First-principles data

When rhombohedral Sr$_{2}$TeS [R$\bar{3}$m] is calculated with r²SCAN+rVV10, the volume per atom is 31.8 A^3/atom.

We ran r2SCAN on monoclinic Mn$_{2}$Pd$_{3}$Sn [C2/m] and found that its volume per atom is 15.9 A^3/atom.

When rhombohedral Co$_{3}$O$_{3}$(PO$_{4}$) [R3m] is calculated with r²SCAN+U, the volume per atom is 11.1 A^3/atom.

When tetragonal U$_{6}$Co [I4/mcm] is calculated with r2SCAN, the volume per atom is 19.2 A^3/atom.

When TiTaMnRh [P4mm] is calculated with r2SCAN, the volume per atom is 14.4 A^3/atom.

When CsRb2MnH6 [No. 225] is calculated with r2SCAN, the volume per atom is 17.7 A^3/atom.

We ran r2SCAN on orthorhombic La$_{2}$Ni$_{4}$Ga$_{3}$ [Cmce] and found that its volume per atom is 16.7 A^3/atom.

When tetragonal LaIr$_{4}$Ge$_{6}$ [I$\bar{4}$2m] is calculated with r2SCAN, the volume per atom is 18.2 A^3/atom.

We ran r2SCAN on Ni6CuB2 [No. 71] and found that its volume per atom is 9.4 A^3/atom.

We ran r2SCAN on monoclinic ZnSe$_{2}$O$_{5}$ [C2/c] and found that its volume per atom is 13.4 A^3/atom.

When monoclinic Zn$_{2}$MnO$_{3}$ [Cc] is calculated with r²SCAN+U, the volume per atom is 12.3 A^3/atom.

When tetragonal Cs$_{4}$FeSe$_{4}$ [P4$_{2}$/nmc] is calculated with r²SCAN+rVV10, the volume per atom is 39.4 A^3/atom.

When Ti3TaNb [C2/m] is calculated with r2SCAN, the volume per atom is 17.6 A^3/atom.

We ran r2SCAN on monoclinic Ca$_{3}$Zn$_{2}$Sn$_{7}$ [P2/m] and found that its volume per atom is 26.4 A^3/atom.

We ran r2SCAN on monoclinic FePdSb$_{4}$ [P2/m] and found that its volume per atom is 22.1 A^3/atom.

We ran r2SCAN on orthorhombic MnGaSe$_{3}$ [Pnma] and found that its volume per atom is 24.6 A^3/atom.

When cubic ReGa$_{4}$ [Im$\bar{3}$m] is calculated with r2SCAN, the volume per atom is 19.0 A^3/atom.

When BaNi2Ga5 [Immm] is calculated with r2SCAN, the volume per atom is 18.2 A^3/atom.

When monoclinic Rb$_{3}$ErY$_{2}$S$_{6}$ [C2/m] is calculated with r²SCAN+rVV10, the volume per atom is 26.8 A^3/atom.

When monoclinic NpI$_{2}$Br$_{2}$ [P2/m] is calculated with r²SCAN+rVV10, the volume per atom is 39.1 A^3/atom.

We ran r2SCAN on rhombohedral Li$_{3}$AmS$_{3}$ [R$\bar{3}$] and found that its volume per atom is 20.0 A^3/atom.

When monoclinic Ba$_{2}$MgAl$_{2}$Sb$_{4}$ [C2/m] is calculated with r²SCAN+rVV10, the volume per atom is 30.7 A^3/atom.

When cubic AgAuZnAl [F$\bar{4}$3m] is calculated with r2SCAN, the volume per atom is 15.7 A^3/atom.

When cubic TiMnCoPt [F$\bar{4}$3m] is calculated with r2SCAN, the volume per atom is 14.2 A^3/atom.

We ran r2SCAN on orthorhombic Mg$_{14}$HfCu [Amm2] and found that its volume per atom is 21.4 A^3/atom.

When Ga13Al3 [P1] is calculated with r2SCAN, the volume per atom is 17.8 A^3/atom.

When Cs2PdI3Br [Amm2] is calculated with r²SCAN+rVV10, the volume per atom is 46.5 A^3/atom.

When Y3Ni4Ga4 [Immm] is calculated with r2SCAN, the volume per atom is 17.5 A^3/atom.

We ran r²SCAN+rVV10 on monoclinic Na$_{2}$NpGeTe$_{4}$ [P2/m] and found that its volume per atom is 30.5 A^3/atom.

When hexagonal SrIr$_{3}$Cu$_{2}$ [P6/mmm] is calculated with r2SCAN, the volume per atom is 16.8 A^3/atom.

We ran r2SCAN on Fe2CrSe4 [Cm] and found that its volume per atom is 19.4 A^3/atom.

We ran r²SCAN+U on monoclinic Li$_{4}$CoSiO$_{6}$ [C2] and found that its volume per atom is 7.8 A^3/atom.